Computed values

low-density amorphous InGaZnO4 (5.24 g/cm³) with one O atom replaced by Cl, O site originally coordinated by two Ga at 1.82 and 1.89 Å and one Zn at 2.03 Å; DD-PBE0 (remark: a learned potential made the glass; not checked against measurements; one site in one model); reaction energy ΔE for V_O (charge 0) + ½Cl2 → filled site (charge +1) with EF at the conduction band minimum (negative if favourable): -2.57 eV; reaction energy ΔE for V_O (charge +2) + ½Cl2 → filled site (charge +1) with EF at the conduction band minimum (negative if favourable): -3.00 eV